First-principles data

SevenNet-0 (machine-learned potential) predicts that MgGa2Te2Se2 in C2 has a shear modulus (Hill average) of 11.67 GPa, a Young's modulus (Hill average) of 30.60 GPa, a highest zone-centre vibration of the computed cell of 245.7 cm⁻¹, an energy of mixing from MgGa2Te4 and MgGa2Se4 in the I-4 structure of 0.094 meV/atom, a Poisson's ratio (Hill average) of 0.311 and a longitudinal speed of sound in a polycrystal of 3.018 km/s.
PET-OMAD-S+D3(BJ) (machine-learned potential) predicts that ZrGe2N4 in R3m has a shear modulus (Hill average) of 95.18 GPa, a Young's modulus (Hill average) of 247.0 GPa, an elastic constant C11 of 357.8 GPa, an elastic constant C12 of 138.9 GPa, an elastic constant C13 of 128.6 GPa and an elastic constant C33 of 326.3 GPa.
PET-MAD-S 1.6 (machine-learned potential) gives In5GaAsPSb4 in Cm a shear modulus (Hill average) of 23.57 GPa, a Young's modulus (Hill average) of 60.85 GPa, a highest zone-centre vibration of the computed cell of 290.7 cm⁻¹, an energy of mixing from In5GaAs2Sb4 and In5GaP2Sb4 in the Cm structure of -0.504 meV/atom, a Poisson's ratio (Hill average) of 0.291 and a Vickers hardness (empirical estimate) of 3.559 GPa.
PBEsol gives Ba3As2Sb in P-62m a shear modulus (Hill average) of 15.15 GPa, a Young's modulus (Hill average) of 39.67 GPa, an elastic constant C11 of 55.14 GPa, an elastic constant C12 of 30.54 GPa, an elastic constant C13 of 23.48 GPa and an elastic constant C33 of 49.15 GPa.
MACE-MPA-0 (machine-learned potential) predicts that YAg2GaS4 in I-4 has a shear modulus (Hill average) of 10.89 GPa, a Young's modulus (Hill average) of 30.37 GPa, an elastic constant C11 of 55.20 GPa, an elastic constant C12 of 43.98 GPa, an elastic constant C13 of 43.43 GPa and an elastic constant C33 of 58.44 GPa.
PET-OMat-S (machine-learned potential) gives W10CuAg in Immm a shear modulus (Hill average) of 82.19 GPa, a Young's modulus (Hill average) of 222.2 GPa, a highest zone-centre vibration of the computed cell of 197.5 cm⁻¹, an energy of mixing from W5Ag and W5Cu in the Cmmm structure of 0.778 meV/atom, a Poisson's ratio (Hill average) of 0.352 and a longitudinal speed of sound in a polycrystal of 4.558 km/s.
PET-OMAD-S (machine-learned potential) gives MgSc2O4 in Imma a shear modulus (Hill average) of 71.89 GPa, a Young's modulus (Hill average) of 186.7 GPa, a Poisson's ratio (Hill average) of 0.298, a longitudinal speed of sound in a polycrystal of 8.312 km/s, a transverse speed of sound in a polycrystal of 4.457 km/s and an elastic Debye temperature of 653.1 K.
PBEsol gives indium(III) fluoride in R-3c a shear modulus (Hill average) of 20.43 GPa, a Young's modulus (Hill average) of 43.28 GPa, an elastic constant C11 of 37.25 GPa, an elastic constant C12 of -11.49 GPa, an elastic constant C13 of 18.19 GPa and an elastic constant C33 of 61.01 GPa.
PET-OMat-S (machine-learned potential) predicts that WNiIrRh in I-4m2 has a shear modulus (Hill average) of 135.8 GPa, a Young's modulus (Hill average) of 352.1 GPa, an elastic constant C11 of 399.4 GPa, an elastic constant C12 of 211.7 GPa, an elastic constant C13 of 233.4 GPa and an elastic constant C33 of 443.3 GPa.
PET-MAD-S 1.6 (machine-learned potential) gives CaAuAs in P6_3mc (remark: doubtful) a shear modulus (Hill average) of 30.03 GPa, a Young's modulus (Hill average) of 77.48 GPa, an elastic constant C11 of 135.8 GPa, an elastic constant C12 of 66.58 GPa, an elastic constant C13 of 26.90 GPa and an elastic constant C33 of 78.60 GPa.
SevenNet-l3i5 (machine-learned potential) predicts that LaPdAuAg in R3m has a shear modulus (Hill average) of 18.79 GPa, a Young's modulus (Hill average) of 52.41 GPa, an elastic constant C11 of 124.9 GPa, an elastic constant C12 of 79.39 GPa, an elastic constant C13 of 66.47 GPa and an elastic constant C33 of 89.88 GPa.
PET-MAD-S 1.6 (machine-learned potential) predicts that HfZr2Al in I4/mmm has a shear modulus (Hill average) of 38.40 GPa, a Young's modulus (Hill average) of 101.4 GPa, an elastic constant C11 of 122.7 GPa, an elastic constant C12 of 93.66 GPa, an elastic constant C13 of 65.53 GPa and an elastic constant C33 of 148.3 GPa.
MACE-MPA-0+D3(BJ) (machine-learned potential) predicts that PbLa2SnO6 in R3 has a shear modulus (Hill average) of 32.02 GPa, a Young's modulus (Hill average) of 87.15 GPa, an elastic constant C11 of 183.0 GPa, an elastic constant C12 of 117.3 GPa, an elastic constant C13 of 82.13 GPa and an elastic constant C33 of 97.89 GPa.
rVV10 gives Ir2RhP3I5Cl in Cm a shear modulus (Hill average) of 17.81 GPa, a Young's modulus (Hill average) of 46.88 GPa, a highest zone-centre vibration of the computed cell of 407.8 cm⁻¹, an energy of mixing from Rh3P3I5Cl and Ir3P3I5Cl in the P31m structure of -2.134 meV/atom and a Poisson's ratio (Hill average) of 0.316.
PET-OMat-S (machine-learned potential) gives Y2In2Se in R-3m a shear modulus (Hill average) of 32.81 GPa, a Young's modulus (Hill average) of 82.54 GPa, an elastic constant C11 of 111.6 GPa, an elastic constant C12 of 42.48 GPa, an elastic constant C13 of 36.36 GPa and an elastic constant C33 of 71.84 GPa.
PBEsol gives MgCd2Zn5S8 in P3m1 a shear modulus (Hill average) of 25.30 GPa, a Young's modulus (Hill average) of 67.68 GPa, an elastic constant C11 of 103.2 GPa, an elastic constant C12 of 53.02 GPa and an elastic constant C13 of 45.81 GPa.
MACE-MPA-0 (machine-learned potential) predicts that LaZn2Sb in P4/mmm has a shear modulus (Hill average) of 25.33 GPa, a Young's modulus (Hill average) of 64.75 GPa, an elastic constant C11 of 90.26 GPa, an elastic constant C12 of 56.49 GPa, an elastic constant C13 of 28.40 GPa and an elastic constant C33 of 56.51 GPa.
PBEsol gives Sc5AlN6 in Cmmm a shear modulus (Hill average) of 165.0 GPa, a Young's modulus (Hill average) of 394.2 GPa, a Poisson's ratio (Hill average) of 0.195, a longitudinal speed of sound in a polycrystal of 10.03 km/s, a transverse speed of sound in a polycrystal of 6.179 km/s and an elastic Debye temperature of 919.6 K.
SevenNet-0 (machine-learned potential) predicts that LuMn2O6 in P-31m has a shear modulus (Hill average) of 63.51 GPa, a Young's modulus (Hill average) of 166.3 GPa, an elastic constant C11 of 254.2 GPa, an elastic constant C12 of 114.7 GPa, an elastic constant C13 of 103.9 GPa and an elastic constant C33 of 177.4 GPa.
GFN1-xTB (tight binding) gives GaAl4As5 in I-4m2 a shear modulus (Hill average) of 28.10 GPa, a Young's modulus (Hill average) of 73.63 GPa, a Poisson's ratio (Hill average) of 0.310, a Vickers hardness (empirical estimate) of 4.243 GPa, a longitudinal speed of sound in a polycrystal of 4.964 km/s and a transverse speed of sound in a polycrystal of 2.605 km/s.
PET-OMat-S+D3(BJ) (machine-learned potential) gives HfSe2I2 in C2/m a shear modulus (Hill average) of 11.90 GPa, a Young's modulus (Hill average) of 29.83 GPa and a Poisson's ratio (Hill average) of 0.254.
PET-MAD-S 1.6+D3(BJ) (machine-learned potential) gives scandium orthovanadate in Cmcm a shear modulus (Hill average) of 49.47 GPa, a Young's modulus (Hill average) of 125.3 GPa, a Poisson's ratio (Hill average) of 0.267, a longitudinal speed of sound in a polycrystal of 6.735 km/s, a transverse speed of sound in a polycrystal of 3.800 km/s and an elastic Debye temperature of 536.4 K.
PET-MAD-S 1.6 (machine-learned potential) gives ScZrSi2Bi2 in P4mm a shear modulus (Hill average) of 50.28 GPa, a Young's modulus (Hill average) of 124.7 GPa, an elastic constant C11 of 132.0 GPa, an elastic constant C12 of 63.03 GPa, an elastic constant C13 of 55.28 GPa and an elastic constant C33 of 112.1 GPa.
LDA gives SbAlSe3 in R3m a shear modulus (Hill average) of 22.49 GPa, a Young's modulus (Hill average) of 57.53 GPa, an elastic constant C11 of 101.9 GPa, an elastic constant C12 of 40.17 GPa and an elastic constant C13 of 22.92 GPa.